ordered MoS1.5Te0.5 (space group Cm) was studied in r2SCAN+D3(BJ), where its reciprocal of the direction-averaged inverse hole effective mass equals 0.943 m_e.
Within SevenNet-0 (machine-learned potential), Zr4CN3 (space group C2/m) is found to have a B0 of 238 GPa.
A neutral indium-on-gallium antisite in ordered In0.5Ga0.5YN2 (space group P-42m) (periodic cell with 32 atoms) was studied in GGA-PBE, where its average outward movement of the atoms coordinating the defect site equals 0.174 Å and its maximum displacement of a host atom from its unrelaxed position equals 0.175 Å.
ordered Mg0.5Zn0.375Hg0.125Se0.25Te0.75 (space group Cm) was studied in PBEsol+D3(BJ), where its reciprocal of the direction-averaged inverse hole effective mass equals 0.593 m_e.
Within r2SCAN meta-GGA, InSc5N6 (space group C2/m) is found to have an E_f of -1.82 eV atom⁻¹.
The (11-20) surface of HfVN2 (space group P-6m2) (5.9 Å film) was studied in GGA-PBEsol, where its average nearest-neighbor distance equals 1.988 Å, its height difference between the highest and lowest nuclei in the film equals 4.539 Å and its shortest interatomic contact equals 1.883 Å.
Within RPBE, the (100) surface of TaNbTe8 (space group P422) (13.3 Å film) (remark: doubtful: it includes the strain energy of another functional's geometry) is found to have a γ_surf of 0.06 J/m².
Within r2SCAN+D4, ordered BiSb3Se0.5S2.5Te3 (space group Pm) is found to have an effective mass of electrons of 0.18 m_e.